Computed values

Compound & Space group & System & Method & Remark & Common logarithm of the equilibrium Ar-to-host atom ratio in solid solution at 100 °C & Common logarithm of the equilibrium Ar-to-host atom ratio in solid solution at 400 °C & Common logarithm of the equilibrium Ar-to-host atom ratio in solid solution at 800 °C \\
\hline
cubic RuAl & Pm-3m & point defect Ar$_{\mathrm{i}}$, p(Ar) = 1 bar, compound formation neglected & PBEsol on rescaled r2SCAN geometries & not checked against measurements; the small cell strains the interstitial, raising its energy & -158.4 & -90.6 & -59.1 \\